First-principles data

* zinc oxide (11-20) [P63mc] with a silver(III) oxide (010) [Fdd2] overlayer: r2SCAN+rVV10 work of separation per unit area 1.32 J/m², shortest interfacial contact distance 1.93 angstrom, interfacial dipole shift 0.308 eV
* gadolinium aluminate (110) [Pnma] with a gold(111) [Fm-3m] overlayer: r2SCAN+rVV10 (remark: this method failed a lab check: work of separation) work of separation per unit area 0.681 J/m²
* bismuth phosphate (0001) [P3121] with a technetium(10-10) [P63/mmc] overlayer: r2SCAN+rVV10 (remark: this method failed a lab check: work of separation) work of separation per unit area 1.76 J/m²
* rhodium(110) [Fm-3m] with a TiRe(110) [Pm-3m] overlayer: r2SCAN+rVV10 work of separation per unit area 5.34 J/m², shortest interfacial contact distance 2.42 angstrom, ΔΦ (film relative to the substrate) 0.227 eV
* zirconia(100) [P42/nmc] with an iron diarsenide (010) [Pnnm] overlayer: r2SCAN+rVV10 work of separation per unit area 0.430 J/m², shortest interfacial contact distance 1.82 angstrom, interfacial dipole shift 2.06 eV
* yttrium scandate (100) [Pnma] with a HfMo2(110) [Fd-3m] overlayer: r2SCAN+rVV10 (remark: this method failed a lab check: work of separation) work of separation per unit area 2.51 J/m²
* barium dititanate (001) [C2] with a Bi3Se4(0001) [R-3m] overlayer: r2SCAN+rVV10 (remark: this method failed a lab check: work of separation) work of separation per unit area 0.245 J/m²
* yttrium oxyfluoride (0001) [R-3m] with a gallium phosphate (0001) [P3121] overlayer: r2SCAN+rVV10 work of separation per unit area 0.757 J/m², shortest interfacial contact distance 1.79 angstrom, interfacial dipole shift 0.0719 eV